- Co4Mn5Be3O16 (C2): PBE+U mean atomic volume 9 A^3/atom
- NbTaN2 (P-6), -1.6% biaxial strain parallel to (0001): PBE density of states within about 0.4 eV of the Fermi energy 0.125 states/eV per atom